Formula	Space group	Method	Result
TaMo₂W₃	P4/mmm	optB88-vdW	formation energy per atom -0.06 eV atom⁻¹
WMo2AlC2	P63/mmc	PBEsol	mean atomic volume 12.3 Å³/atom